Simulation summary

Compound	Space group	System	observed	Theory	Remark	Result
MgCsRbBrCl3	I4mm, tetragonal	-	-	r2SCAN meta-GGA	-	conduction-band effective mass 0.40 m₀
VCu3S3Se	R3m, rhombohedral	under uniaxial strain of -0.75% in the [11-20] direction	-	DFT (PBEsol)	-	computed Eg 0.95 eV
TaLaCa2O6	R-3, rhombohedral	ε_biax = +1.6% in the (0001) plane	-	MACE-MPA-0 (machine-learned potential)	-	volume per atom 15.1 A^3/atom
TiSiC2	R3m, rhombohedral	ε_biax = +1% in the (0001) plane	-	HSE06 hybrid DFT	-	computed Eg 1.81 eV
Nb3Ti	Fm-3m, cubic	-	Ti0.25Nb0.75 (alloy, Im-3m): Debye temperature = 254 K (calorimetric, low-temperature specific heat)	DFT (PBEsol)	-	Debye temperature from elastic constants 233.6 K
RhTi2	I4/mmm, tetragonal	ε_biax = -1% in the (100) plane	-	PET-MAD-S 1.6 (machine-learned potential)	-	lowest zone-center optical phonon frequency (negative if imaginary) 187.4 cm⁻¹
bismuth fluoride	Cmcm, orthorhombic	-	-	r2SCAN+D3(BJ)	without LO-TO splitting	ω_max(Γ) 431 cm⁻¹
InGa5Sb6	R3	-	-	DFT (PBEsol)	-	volume per atom 29.5 A^3/atom
HfCu2As2	P-3m1, trigonal	-	-	HSE06 hybrid DFT	-	C33 183.3 GPa; C44 49.48 GPa; νH 0.295; aggregate compressional wave velocity VP 4.584 km/s; transverse elastic wave velocity in the polycrystal 2.472 km/s; Debye temperature from elastic constants 318.4 K
GaHfCo2	P4/mmm, tetragonal	ε_biax = +3% in the (001) plane	-	MACE-MPA-0 (machine-learned potential)	-	E_strained − E_unstrained 13.24 meV per atom; average in-plane stress (tensile positive) 5.021 GPa
indium(III) sulfide	R-3c, rhombohedral	[0001], [1-100] shear strain component = +1.5%	-	PET-OMAD-S (machine-learned potential)	-	lowest zone-center optical phonon frequency (negative if imaginary) 59.24 cm⁻¹
In2Sc6O	Fm-3m, cubic	-	-	TM	doubtful: it includes the strain energy of another functional's geometry	heat of formation -0.99 eV/atom